compound  symmetry  case  method  remark  result
Au2 Ca2 Ga1 Mg3  Cm, No. 8  -  WC  -  N(E) within ~0.2 eV of EF 0.487 states/eV per atom
Mg5Y  R32  -  DFT (PBEsol)  -  N(E) within ~0.2 eV of EF 0.669 states/eV per atom
C2 Ge1 Sn1 Ti4  P6̄m2, No. 187  (112̄0) slab, 6.2-Å-thick slab  DFT (PBEsol)  -  N(E) within ~0.2 eV of EF 0.792 states/eV per atom
HoRu2Si2  I4/mmm  (100) surface, 4.1 Å film  optPBE-vdW  -  N(E) within ~0.2 eV of EF 1.431 states/eV per atom; spin polarization near the Fermi level -38.92 %; maximum local spin moment 3.489 μB
YCu4Zn2  I4/mmm  (100) surface, 12.7 Å film  vdW-DF-cx  -  N(E) within ~0.2 eV of EF 0.390 states/eV per atom
Pd3Cu  -  (0001) film, about 9 Å thick, with Au for the outermost Cu  HSE06 hybrid DFT  -  N(E) within ~0.2 eV of EF 0.760 states/eV per atom
Ni3 Pt4 Sn1  I4/mmm, No. 139  (100) slab, 7.8-Å-thick slab  AM05  -  N(E) within ~0.2 eV of EF 1.399 states/eV per atom; spin polarization near the Fermi level -39.66 %; maximum local spin moment 0.587 μB
Hf2 Ni1 Si2  C2/m, No. 12  (010) slab, 5.8-Å-thick slab  HSE06 hybrid DFT  -  N(E) within ~0.2 eV of EF 0.525 states/eV per atom
Mo1 Rh2  Pnma, No. 62  (001) slab, 16.4-Å-thick slab  DFT (PBEsol)  -  N(E) within ~0.2 eV of EF 0.706 states/eV per atom
Cu1 Ru2 Ti3  P4/mmm, No. 123  (110) slab, 8.6-Å-thick slab  r2SCAN meta-GGA  -  N(E) within ~0.2 eV of EF 0.825 states/eV per atom
Cu1 In1 Pd2  I4/mmm, No. 139  (100) slab, 10.1-Å-thick slab  DFT (PBEsol)  doubtful  N(E) within ~0.2 eV of EF 0.372 states/eV per atom
Au2 Bi2 Sn1  P2₁/m, No. 11  (010) slab, 6.5-Å-thick slab  r2SCAN+SOC  doubtful  N(E) within ~0.2 eV of EF 0.359 states/eV per atom
Al5 Sc6 Zn1  Cmmm, No. 65  (010) slab, 7.1-Å-thick slab  DFT-LDA  -  N(E) within ~0.2 eV of EF 1.013 states/eV per atom
Ca1 Ir1 Ta1  P4/nmm, No. 129  (100) slab, 8.9-Å-thick slab  r2SCAN meta-GGA  -  N(E) within ~0.2 eV of EF 1.043 states/eV per atom
Si1 Ta1  P2₁3, No. 198  (001) slab, 5.0-Å-thick slab  HSE06 hybrid DFT  -  N(E) within ~0.2 eV of EF 0.381 states/eV per atom
B4 Ta1 V1  P6/mmm, No. 191  (112̄0) slab, 7.6-Å-thick slab  optB88-vdW  -  N(E) within ~0.2 eV of EF 0.311 states/eV per atom
Al2 Mo3 W3  R32, No. 155  (101̄0) slab, 4.0-Å-thick slab  HSE06 hybrid DFT  -  N(E) within ~0.2 eV of EF 0.478 states/eV per atom
YRh2Zn2  P4/mbm  -  rev-vdW-DF2  -  N(E) within ~0.2 eV of EF 0.327 states/eV per atom
Ag2 Al4 Cu1 Ir1  P3m1, No. 156  (112̄0) slab, 10.5-Å-thick slab  r2SCAN+SOC  doubtful: the cells may differ in a second way, such as a distortion that only some of them made, so their differences needn't come from the stated change  N(E) within ~0.2 eV of EF 0.330 states/eV per atom
As2 Cr1 Mo1  Pmc2₁, No. 26  -  DFT-LDA  -  N(E) within ~0.2 eV of EF 0.887 states/eV per atom
Ge1 Ru1 Si1  P4/nmm, No. 129  -  DFT (PBEsol)  -  N(E) within ~0.2 eV of EF 0.275 states/eV per atom
ScHfP2  R-3m  -  DFT (PBEsol)  -  N(E) within ~0.2 eV of EF 0.348 states/eV per atom; ⟨vF⟩ 6.888 10⁵ m/s
Mo1 Nb6 Ru1  I4/mmm, No. 139  (100) slab, 11.3-Å-thick slab  vdW-DF3-opt1  -  N(E) within ~0.2 eV of EF 0.935 states/eV per atom
Hg1 Yb1  Pm3̄m, No. 221  -  optB86b-vdW  doubtful  N(E) within ~0.2 eV of EF 0.499 states/eV per atom; ⟨vF⟩ 7.407 10⁵ m/s